{"formula": "Fe₃NiP₄", "sg": "Pm", "xc": "PBEsol", "density of electronic states g(E) within roughly 0.2 eV on either side of the Fermi level [states/eV per atom]": 0.383}
{"formula": "ZrSi2C3", "sg": "P63mc", "xc": "PET-MAD-S 1.6 (machine-learned potential)", "stiffness matrix element C44 [GPa]": 15.07, "Voigt-Reuss-Hill Poisson ratio ν_VRH": 0.348}
{"formula": "Pd3Au", "sg": "Pm-3m", "case": "on the lattice of Cu3Au", "xc": "PET-OMat-S (machine-learned potential)", "softest optical mode frequency at q = 0 (negative if unstable) [cm^-1]": 172.8}
{"formula": "NbZrN2", "sg": "P4/mmm", "xc": "WC", "calculated bandgap energy [eV]": 0.00}